Simulation summary

Task: estimate the r2SCAN+rVV10 result for Pd3Se2 (space group R32).
Answer: net magnetization 0.00 Bohr magnetons per atom

Q: What does r²SCAN give for Zr4NiZn (space group I422)?
A: The electrical resistivity due to phonon scattering at 300 K in the direction of highest conductivity, calculated with r²SCAN is 94.94 micro-ohm cm.

Q: What does r²SCAN give for L12 Ni3Ge?
A: The electrical resistivity of a square nanowire 8 nm wide at 300 K (r2SCAN, with any SOC correction) is 67.1 micro-ohm cm, the Drude relaxation time at 300 K (r2SCAN, with any spin-orbit correction) is 35.6 fs, the Ziman resistivity ρe-ph at T = 77 K is 5.54 micro-ohm cm, the unscreened plasma frequency (r2SCAN, spin-orbit corrected where applicable) is 1.91 eV, the phonon-limited TCR at 300 K (r2SCAN, including any SOC correction) is 0.366 % per K and the ρ_max/ρ_min over directions (r2SCAN, SOC-corrected where applicable) is 1.00.

Q: What does r²SCAN give for HfSnO4(110) (space group P2/c)?
A: The surface energy is 1.49 J/m^2.